[DFT (r2SCAN)] rhombohedral intermetallic Cu₇In₆(101̄1) surface (space group R3̄m, no. 166), 13.3 Å film: near-Fermi-level density of states (DOS, window half-width ≈ 0.2 eV) = 0.291 states/eV per atom
[TASK] tetragonal intermetallic TiTaNiAu(110) surface (space group P4mm, no. 99), 4.5 Å film: near-Fermi-level density of states (DOS, window half-width ≈ 0.2 eV) = 0.799 states/eV per atom
[DFT (r2SCAN)] orthorhombic titanium aluminum oxide Ti₃AlO(110) surface (space group Cmcm, no. 63), 11.6 Å film: near-Fermi-level density of states (DOS, window half-width ≈ 0.2 eV) = 0.770 states/eV per atom
[rev-vdW-DF2] tetragonal barium palladium phosphide BaPdP(110) surface (space group I4₁md, no. 109), 12.4 Å film: near-Fermi-level density of states (DOS, window half-width ≈ 0.2 eV) = 0.551 states/eV per atom
[DFT (r2SCAN)] monoclinic ordered Ga₀.₅Al₀.₅As₀.₅Sb₀.₅ (space group Cm, no. 8): near-Fermi-level density of states (DOS, window half-width ≈ 0.2 eV) = 0.333 states/eV per atom, average Fermi velocity = 9.877 10⁵ m/s
[hybrid DFT (HSE06)] hexagonal intermetallic Zr₂Ga(112̄0) surface (space group P6₃/mmc, no. 194), 9.6 Å film: near-Fermi-level density of states (DOS, window half-width ≈ 0.2 eV) = 0.767 states/eV per atom
[r²SCAN+SOC] monoclinic hafnium tantalum niobium carbide HfTa₂Nb₂C₅(100) surface (space group C2/m, no. 12), 10.6 Å film: near-Fermi-level density of states (DOS, window half-width ≈ 0.2 eV) = 0.337 states/eV per atom
[optB86b-vdW] RuRh2Pt (space group I4/mmm), (100) surface, 3.8 Å film: near-Fermi-level density of states (DOS, window half-width ≈ 0.2 eV) = 1.919 states/eV per atom
[DFT (LDA)] cubic intermetallic YScZnIn(110) surface (space group F4̄3m, no. 216), 7.5 Å film: near-Fermi-level density of states (DOS, window half-width ≈ 0.2 eV) = 1.101 states/eV per atom
[DFT-PBEsol] orthorhombic intermetallic AuIn₃(100) surface (space group Pmmn, no. 59), 10.4 Å film: near-Fermi-level density of states (DOS, window half-width ≈ 0.2 eV) = 0.426 states/eV per atom
[DFT (r2SCAN)] orthorhombic ordered Sr₀.₅Ca₀.₅Ga(110) surface (space group Amm2, no. 38), 9.1 Å film: near-Fermi-level density of states (DOS, window half-width ≈ 0.2 eV) = 0.591 states/eV per atom
[DFT-PBEsol] rhombohedral palladium nickel silicide PdNi₂Si₄ (space group R3̄m, no. 166): near-Fermi-level density of states (DOS, window half-width ≈ 0.2 eV) = 0.277 states/eV per atom, Hill shear modulus = 66.20 GPa, aggregate Young's modulus Y (VRH) = 176.0 GPa, elastic modulus C11 = 246.8 GPa, elastic modulus C12 = 163.2 GPa, elastic modulus C13 = 94.23 GPa